DFT results

With PET-MAD-S 1.6 (machine-learned potential), we obtain for Ag2CaMg2 in I4/mmm a Hill shear modulus of 14.46 GPa, a VRH Young's modulus of 39.33 GPa, an elastic stiffness c11 of 51.23 GPa, an elastic stiffness c12 of 44.21 GPa, an elastic stiffness c13 of 39.25 GPa and an elastic stiffness c33 of 80.69 GPa. Calculations on MgPb3S2Se2 in R-3m with PBEsol yield a Hill shear modulus of 29.28 GPa, a VRH Young's modulus of 75.52 GPa, an elastic stiffness c11 of 90.10 GPa, an elastic stiffness c12 of 40.43 GPa, an elastic stiffness c13 of 46.53 GPa and an elastic stiffness c33 of 92.21 GPa. With PET-OMAD-S (machine-learned potential), we obtain for Nb2MoRh in Fm-3m a Hill shear modulus of 67.74 GPa, a VRH Young's modulus of 183.7 GPa, an elastic stiffness c11 of 291.1 GPa, an elastic stiffness c12 of 174.0 GPa, an elastic stiffness c44 of 74.67 GPa and a Poisson's ratio (Hill) of 0.356. With PET-MAD-S 1.6 (machine-learned potential), we obtain for Ag2BaInMg in I-4m2 a Hill shear modulus of 13.46 GPa, a VRH Young's modulus of 36.84 GPa, an elastic stiffness c11 of 60.87 GPa, an elastic stiffness c12 of 35.82 GPa, an elastic stiffness c13 of 42.75 GPa and an elastic stiffness c33 of 57.12 GPa. Calculations on Cd3MgO4 in P-43m with r2SCAN yield a Hill shear modulus of 22.78 GPa, a VRH Young's modulus of 64.01 GPa, an elastic stiffness c11 of 125.8 GPa, an elastic stiffness c12 of 105.4 GPa and an elastic stiffness c44 of 38.70 GPa. Calculations on In4LuSc3 in I4/mmm with PET-MAD-S 1.6 (machine-learned potential) yield a Hill shear modulus of 35.38 GPa, a VRH Young's modulus of 87.43 GPa, a maximum phonon frequency at Γ (simulation cell) of 218.0 cm⁻¹, a formation energy referenced to the P4/mmm phases of ScIn and LuIn of 9.943 meV atom⁻¹, a Poisson's ratio (Hill) of 0.236 and a polycrystalline longitudinal elastic wave velocity vl of 3.829 km/s. With MACE-MPA-0 (machine-learned potential), we obtain for AsBa2Li2P in P-6m2 a Hill shear modulus of 25.39 GPa, a VRH Young's modulus of 63.92 GPa, an elastic stiffness c11 of 86.37 GPa, an elastic stiffness c12 of 32.34 GPa, an elastic stiffness c13 of 27.39 GPa and an elastic stiffness c33 of 58.77 GPa. With PBEsol, we obtain for Cs4TlCl5 in I4 a Hill shear modulus of 6.48 GPa, a VRH Young's modulus of 16.95 GPa, an elastic stiffness c11 of 31.26 GPa, an elastic stiffness c12 of 9.22 GPa and an elastic stiffness c13 of 5.40 GPa. Calculations on IrCo3GeSi3 in R3 with PET-OMat-S (machine-learned potential) yield a Hill shear modulus of 83.86 GPa, a VRH Young's modulus of 220.9 GPa, an elastic stiffness c11 of 309.4 GPa, an elastic stiffness c12 of 146.7 GPa, an elastic stiffness c13 of 137.0 GPa and an elastic stiffness c33 of 352.4 GPa. Calculations on InNbZr2 in P4/mmm with MACE-MPA-0 (machine-learned potential) yield a Hill shear modulus of 38.50 GPa, a VRH Young's modulus of 102.5 GPa, an elastic stiffness c11 of 133.3 GPa, an elastic stiffness c12 of 98.93 GPa, an elastic stiffness c13 of 78.20 GPa and an elastic stiffness c33 of 135.0 GPa. Calculations on NaAg2ScCl6 in R3 with PET-OMat-S (machine-learned potential) yield a Hill shear modulus of 6.47 GPa, a VRH Young's modulus of 17.98 GPa, an elastic stiffness c11 of 37.67 GPa, an elastic stiffness c12 of 23.60 GPa, an elastic stiffness c13 of 22.30 GPa and an elastic stiffness c33 of 34.64 GPa. With PET-OMat-S (machine-learned potential), we obtain for SbSc2Te in R3m a Hill shear modulus of 32.22 GPa, a VRH Young's modulus of 82.31 GPa, an energy difference ΔE with respect to the R-3m phase of 38.58 meV atom⁻¹, a Poisson's ratio (Hill) of 0.277, a polycrystalline longitudinal elastic wave velocity vl of 4.387 km/s and a vt (polycrystal) of 2.435 km/s.